Calculated properties

| formula | space group | functional | remark | static dielectric constant |
|---|---|---|---|---|
| Cs4CuAg3O4 | Fmm2 | DFT (PBEsol) | doubtful | 8.1 |